DFT results

[PET-OMat-S (machine-learned potential)] PbSbO2Cl (space group Cmcm), (100) surface, 11.4 Å film: surface energy = 0.44 J/m^2
[SCAN] Na₂PdC₂ (space group #164), gallium-on-carbon substitution, at a (0001) biaxial strain of -2% (ordered structure's axes), site fraction 1/12: net magnetic moment of the simulation cell (spin only) = 1 μ_B, largest on-site spin moment = 0.264 μ_B
[PBE+D3(BJ)] Al₂PAs (space group #115), sulfur-on-arsenic substitution, 1 in every 8 substituted (remark: doubtful: it includes the strain energy of another functional's geometry): substitutional energy = -0.23 eV
[GGA-PBEsol] CdZnSe₂ (space group #156), (112̄0)-oriented surface, 6.3 Å thin film: VBM depth below vacuum = 5.90 eV
[HSE06@PBE] BeZnSTe (space group #8), (010)-oriented surface, 9.7 Å thin film: computed minimum vertical band gap = 2.931 eV
[DFT-LDA] WMoS₃Se (space group #156), neutral selenium-site vacancy, 24-atom supercell, elemental reference states (remark: doubtful: it includes the strain energy of another functional's geometry): formation energy E_f = 2.83 eV
[PBE0@PBE] SiGe (space group #1): computed widest band gap in the vicinity of the Fermi level = 1.630 eV, computed HOMO-LUMO energy gap ΔE_HL = 1.630 eV; vs experiment: Si0.5Ge0.5 (alloy, amorphous): optical gap = 1.43 eV (film, hydrogenated a-Si,Ge:H, about 50 at.% Ge, magnetron sputtered, Tauc plot)
[GGA-PBEsol] w-boron nitride (space group #186), (112̄0)-oriented surface, 7.6 Å thin film: EA = 2.77 eV; vs experiment: BN (cubic, F-43m): electron affinity = -0.3 eV
[GGA-PBEsol] chalcopyrite silver gallium telluride, (110)-oriented surface, 8.9 Å thin film: surface energy = 0.31 J/m^2
[GGA-PBEsol] MnSnO4 (space group P2/m), neutral O vacancy (3-fold site), 24-atom cell: mean radial displacement of the defect's first coordination shell (positive outward) = -0.073 angstrom, greatest distance moved by any host atom = 0.140 angstrom
[GGA-PBEsol] Fe₂CoNiB₂ (space group #42) (remark: doubtful: it includes the strain energy of another functional's geometry): formation enthalpy = -0.34 eV per atom
[GGA-PBEsol] ThCoAu (space group #194): mean atomic volume = 20.4 A^3/atom
[r²SCAN+SOC] GaAlN₂ (space group #123): mean atomic volume = 8.8 A^3/atom
[optB88-vdW] ZrSnS4 (space group Imma), (110) surface, 10.3 Å film: VBM depth below vacuum = 6.40 eV
[GGA-PBEsol] α′-CoFe: formation enthalpy = -0.03 eV per atom
[PBE+D3(BJ)] chalcopyrite CuTlSe₂, (110)-oriented surface, 8.3 Å thin film (remark: doubtful: it includes the strain energy of another functional's geometry): surface energy = 0.49 J/m^2